First-principles data

According to r²SCAN, Ca2LaRh (space group Cmcm) has a G-modulus of 15.7 GPa, a Young's modulus (Y) of 39.6 GPa, a Poisson ratio of 0.26, a density ρ of 4.18 g/cm³, a bulk modulus of elasticity of 26.3 GPa and an elastic anisotropy (universal index) of 0.29. At the r²SCAN level, Sr₃Pd₂Sn₉ (space group Immm) shows a hyperbolic bandwidth of 0.00 eV and a mean ε2 over 800–2500 nm (interband only, no Drude term) of 45. According to r²SCAN, Y₂Ni (space group Pnma) has an imaginary part of the interband dielectric function at 3 eV of 13 and an imaginary part of the interband dielectric function at 5 eV of 5.3. According to HSE06, GdCuO₂ (space group R3̄m) has a computed band gap E_g of 3.89 eV.